Computed values

Compound	Method	Static dielectric constant
half-Heusler PtScSb	DFT (r2SCAN)	19